DFT results

Ba₄AmIr₃O₁₂ in No. 12 by r²SCAN → sizes of spin moments (with spin-orbit coupling, Am) 4.40 μB
Y₃WO₇ in No. 63 by r2SCAN+U → sizes of spin moments (with spin-orbit coupling, W) 0.43 μB, net spin moment (with spin-orbit coupling) 0.97 μB per formula unit
Sr3PuRe2N8 in P-3m1 by r²SCAN → sizes of spin moments (with spin-orbit coupling, Pu) 3.29 μB
Tl₂Ce₂TiS₆ in No. 12 by r2SCAN+rVV10 → sizes of spin moments (with spin-orbit coupling, Ce) 0.95 μB
Rb3Y2PuTe6 in C2/m by r2SCAN+rVV10 → sizes of spin moments (with spin-orbit coupling, Pu) 4.79 μB
Mn₂Pt₉Zn in No. 123 by r²SCAN → sizes of spin moments (with spin-orbit coupling, Mn) 4.03 μB, net spin moment (with spin-orbit coupling) 8.54 μB per formula unit
Ba2Eu2BiSbO in I4mm by r2SCAN+rVV10 → sizes of spin moments (with spin-orbit coupling, Eu) 6.65 μB, net spin moment (with spin-orbit coupling) 13.94 μB per formula unit
PbMgCoF6 in P-31c by r2SCAN+U → sizes of spin moments (with spin-orbit coupling, Co) 2.65 μB, net spin moment (with spin-orbit coupling) 3.00 μB per formula unit
Pb₂ZnNpO₈ in No. 65 by r²SCAN → sizes of spin moments (with spin-orbit coupling, Np) 0.94 μB
PuI₃ (plutonium(III) iodide) in No. 63 by r2SCAN+rVV10 → sizes of spin moments (with spin-orbit coupling, Pu) 4.76 μB, net spin moment (with spin-orbit coupling) 4.86 μB per formula unit
FeIr3 in Pmmm by r²SCAN → sizes of spin moments (with spin-orbit coupling, Fe) 3.10 μB
EuTl₂ in No. 194 by r²SCAN → sizes of spin moments (with spin-orbit coupling, Eu) 6.90 μB
Cr2Co3Ir3 in Amm2 by r²SCAN → sizes of spin moments (with spin-orbit coupling, Cr) 2.59 μB, sizes of spin moments (with spin-orbit coupling, Co) 1.90 μB, sizes of spin moments (with spin-orbit coupling, Ir) 0.51 μB, net spin moment (with spin-orbit coupling) 1.42 μB per formula unit
BiGaTi₂S₆ in No. 11 by r²SCAN → sizes of spin moments (with spin-orbit coupling, Ti) 0.73 μB, net spin moment (with spin-orbit coupling) 1.98 μB per formula unit
Pb₅CuBr₁₂ in No. 12 by r2SCAN+U+rVV10 → sizes of spin moments (with spin-orbit coupling, Cu) 0.49 μB, net spin moment (with spin-orbit coupling) 0.99 μB per formula unit
CsUCl₄ in No. 15 by r2SCAN+U → sizes of spin moments (with spin-orbit coupling, U) 2.52 μB, net spin moment (with spin-orbit coupling) 2.91 μB per formula unit
Li3PuTi2S6 in C2/m by r²SCAN → sizes of spin moments (with spin-orbit coupling, Pu) 4.33 μB, sizes of spin moments (with spin-orbit coupling, Ti) 0.84 μB
KMgNiIO6 in P312 by r²SCAN → sizes of spin moments (with spin-orbit coupling, Ni) 1.64 μB, net spin moment (with spin-orbit coupling) 2.00 μB per formula unit
Tl₂Ce₂MnSe₆ in No. 12 by r2SCAN+rVV10 → sizes of spin moments (with spin-orbit coupling, Ce) 0.18 μB, sizes of spin moments (with spin-orbit coupling, Mn) 4.36 μB, net spin moment (with spin-orbit coupling) 4.99 μB per formula unit
Fr₂PuSe₃ in No. 12 by r2SCAN+rVV10 → sizes of spin moments (with spin-orbit coupling, Pu) 4.14 μB, sizes of spin moments (with spin-orbit coupling, Se) 0.13 μB, net spin moment (with spin-orbit coupling) 3.88 μB per formula unit
NaTlNiCl₆ in No. 163 by r2SCAN+U+rVV10 → sizes of spin moments (with spin-orbit coupling, Ni) 1.68 μB, net spin moment (with spin-orbit coupling) 2.00 μB per formula unit
NaBiVCl6 in P-31c by r2SCAN+U+rVV10 → sizes of spin moments (with spin-orbit coupling, V) 2.50 μB, net spin moment (with spin-orbit coupling) 2.99 μB per formula unit
TaRuSe4 in Pmn21 by r2SCAN+rVV10 → sizes of spin moments (with spin-orbit coupling, Ru) 0.56 μB
Cs₂Ce₂USe₆ in No. 12 by r2SCAN+rVV10 → sizes of spin moments (with spin-orbit coupling, Ce) 1.00 μB, sizes of spin moments (with spin-orbit coupling, U) 1.86 μB
AcPuO₅H in No. 15 by r²SCAN → sizes of spin moments (with spin-orbit coupling, Pu) 1.77 μB
Hf₂Co₂Pt₂ZnAl in No. 115 by r²SCAN → sizes of spin moments (with spin-orbit coupling, Co) 1.65 μB
Ce₄PaP₅ in No. 87 by r²SCAN → sizes of spin moments (with spin-orbit coupling, Ce) 0.86 μB
NiIr₂S₄ in No. 227 by r²SCAN → sizes of spin moments (with spin-orbit coupling, Ni) 0.83 μB
TlYCu₂F₈ in No. 97 by r²SCAN → sizes of spin moments (with spin-orbit coupling, Cu) 0.76 μB
CsTlNbBr₆ in No. 15 by r2SCAN+rVV10 → sizes of spin moments (with spin-orbit coupling, Nb) 0.69 μB, net spin moment (with spin-orbit coupling) 1.00 μB per formula unit
RbNpIrO6 in Imma by r²SCAN → sizes of spin moments (with spin-orbit coupling, Np) 0.94 μB, sizes of spin moments (with spin-orbit coupling, Ir) 0.01 μB
EuYAgTe₃ in No. 63 by r2SCAN+rVV10 → sizes of spin moments (with spin-orbit coupling, Eu) 6.89 μB, net spin moment (with spin-orbit coupling) 6.98 μB per formula unit